{"formula": "tetragonal GeO2", "case": "ε_biax = +0.5% in the (001) plane", "xc": "DFT-PBEsol", "lattice strain perpendicular to the (001) planes [%]": -0.304}
{"formula": "ordered Sc0.5In0.5N", "sg": "P-4m2", "case": "ε_biax = -1% in the (001) plane", "xc": "DFT-PBEsol", "lattice strain perpendicular to the (001) planes [%]": 1.448}
{"formula": "GaBAs2", "sg": "P-4m2", "case": "-1% biaxial strain in the (001) plane", "xc": "DFT-PBEsol", "lattice strain perpendicular to the (001) planes [%]": 0.685}